Calculated properties

We ran r²SCAN on Sc<sub>2</sub>IrZn in P4/mmm and found that its R(450 nm) is 42 %, its R(550 nm) is 46 %, its R(633 nm) is 53 % and its R(650 nm) is 55 %.
We ran r²SCAN on Au<sub>2</sub>GaBi in C2/m and found that its R(450 nm) is 76 %, its R(550 nm) is 78 %, its R(633 nm) is 78 % and its R(650 nm) is 79 %.
We ran r²SCAN on In2Ta2NbS6 in R32 and found that its R(450 nm) is 41 %, its R(550 nm) is 30 %, its R(633 nm) is 38 % and its R(650 nm) is 40 %.
When Zr<sub>2</sub>TaC<sub>3</sub> in Pnma is calculated with r²SCAN, the R(450 nm) is 39 %, the R(550 nm) is 35 %, the R(633 nm) is 29 % and the R(650 nm) is 28 %.
When FeNi<sub>4</sub>Ir in Cmmm is calculated with r²SCAN, the R(450 nm) is 64 %, the R(550 nm) is 66 %, the R(633 nm) is 67 % and the R(650 nm) is 68 %.
We ran r2SCAN+U+rVV10 on K<sub>2</sub>CoBr<sub>6</sub> in R-3m and found that its R(450 nm) is 15 %, its R(550 nm) is 7 %, its R(633 nm) is 4 % and its R(650 nm) is 3 %.
When Sc<sub>5</sub>Rh<sub>2</sub>Ga<sub>5</sub> in Immm is calculated with r²SCAN, the R(450 nm) is 51 %, the R(550 nm) is 51 %, the R(633 nm) is 50 % and the R(650 nm) is 50 %.
We ran r²SCAN on Pd<sub>9</sub>Zn<sub>2</sub>Sb in P4/mmm and found that its R(450 nm) is 62 %, its R(550 nm) is 62 %, its R(633 nm) is 65 % and its R(650 nm) is 66 %.